monoclinic gallium aluminum nitride GaAlN2 [Cm], -2.4% biaxial strain parallel to (001); r²SCAN; volume: 11 Å3/atom
tetragonal nickel aluminum selenide Ni5AlSe2 [I4/mmm], +0.75% biaxial strain parallel to (001); r2SCAN+rVV10; volume: 14 Å3/atom
tetragonal cadmium diarsenide [I4122], (100)-plane biaxial strain: +1.6%, cell clamped out of plane; r²SCAN; strain-induced change in total energy: 3.626 meV atom⁻¹; mean in-plane stress σ_∥ (positive = tensile): 1.571 GPa
cubic Ti-Co-Ni-Zn compound TiCoNiZn [F-43m]; GAM (remark: without LO-TO splitting); highest-frequency Γ mode without LO–TO splitting: 274 cm-1
Co3AlS4 [I-42m]; MACE-MPA-0 (machine-learned potential); E_form: -0.4 eV atom⁻¹
CdTe [P42/mnm], +1.12% shear strain between [001] and [110]; GLLB-SC; harmonic mean of the directional hole effective masses: 0.252 mₑ [measured: unstrained CdTe (F-43m): hole mass 0.63 m_e]
orthorhombic titanium dinitride [Pnnm]; LDA; N(E) within ~0.2 eV of E_F: 0.232 states/eV per atom
triclinic H7 N3 O2 Sn2 [P-1]; rVV10; m_e*: 1.03 mₑ
orthorhombic Mn-Ni-Cu compound MnNi5Cu6 [Immm]; r²SCAN; magnetization M: 0.5 Bohr magnetons per atom
CaF2-type platinum dialuminide, -1% [111] uniaxial strain; EAM (force field); strain-induced change in total energy: -0.314 meV atom⁻¹; longitudinal stress in uniaxial tension (+) or compression (−): 0.551 GPa
orthorhombic hafnium tantalum vanadium germanide Hf2TaVGe2 [Immm]; HSE06; N(E) within ~0.2 eV of E_F: 0.326 states/eV per atom
trigonal strontium silver sulfide SrAg2S2 [P-3m1]; PBEsol; volume: 21 Å3/atom
triclinic C16H4Cl4N4 [P-1], +1% biaxial strain parallel to (010); evGW0@r2SCAN; theoretical band gap E_g: 3.3 eV
rhombohedral magnesium lead selenide MgPb5Se6 [R32]; PBEsol; E_form: -0.5 eV atom⁻¹
cubic Au-Zn-Cu compound Au12Zn3Cu [Im-3m], (001)-plane biaxial strain: +2.4%, cell clamped out of plane; r²SCAN (remark: doubtful); strain-induced change in total energy: 16.38 meV atom⁻¹
rhombohedral Ta-Mo compound Ta2Mo5 [R-3m], +1% biaxial strain parallel to (10-10); PBEsol; volume: 16 Å3/atom